Computed values

Compound & Space group & Case & Theory & Remark & log₁₀(N$_{vac}$/N$_{host}$) for a trapped N fraction of 0.5 at T = 100 °C & log₁₀(N$_{vac}$/N$_{host}$) for a trapped N fraction of 0.5 at T = 400 °C & log₁₀(N$_{vac}$/N$_{host}$) for a trapped N fraction of 0.5 at T = 800 °C \\
\hline
rhodium & Fm$\bar{3}$m, No. 225 & N–vacancy complex & RPBE on rescaled r2SCAN geometries & not checked against measurements & -11.9 & -6.9 & -4.6 \\
rhodium aluminide & Pm$\bar{3}$m, No. 221 & V_Al–N complex & r2SCAN+rVV10 on rescaled r2SCAN geometries & not checked against measurements & -3.8 & -2.5 & -1.8 \\
molybdenum & Im$\bar{3}$m, No. 229 & N–vacancy complex & r2SCAN+rVV10 on rescaled r2SCAN geometries & not checked against measurements & -27.9 & -15.6 & -9.8 \\